Task: estimate the PBEsol+SOC result for BiPt in P63/mmc, No. 194 (lattice fixed to that of PtSb).
Answer: density of states within about 0.2 eV of the Fermi level 0.435 states/eV per atom and mean Fermi velocity 8.261 10⁵ m/s

Q: What does SevenNet-l3i5 (machine-learned potential) give for AlScO3 in Cm, No. 8 (under uniaxial strain of -2.4% in the [100] direction, other dimensions fixed)?
A: The energy relative to the unstrained cell is 4.277 meV/atom and the uniaxial stress, positive in tension is -5.202 GPa.